{"compound": "Sc4Ag3NaS8", "space_group": "R-3m", "method": "HSE06", "calculated band gap [eV]": 2.27}
{"compound": "HgZn2S3", "space_group": "Fdd2", "method": "HSE06", "calculated band gap [eV]": 2.11}
{"compound": "indium tribromide (InBr3)", "space_group": "R-3m", "method": "r2SCAN", "calculated band gap [eV]": 3.35}
{"compound": "Sm2Hg2W3O16Se", "space_group": "P1", "method": "HSE06", "remark": "4f levels left out", "calculated band gap [eV]": 3.85}
{"compound": "RhVO4", "space_group": "P2/c", "method": "SCAN", "calculated band gap [eV]": 0.00}
{"compound": "Pt4TiSc3", "space_group": "Im-3m", "method": "PBEsol", "calculated band gap [eV]": 0.00}
{"compound": "BeB2O4", "space_group": "Pc", "method": "HSE06", "calculated band gap [eV]": 10.38}
{"compound": "RuFe3S8", "space_group": "R-3", "method": "HSE06", "calculated band gap [eV]": 1.99}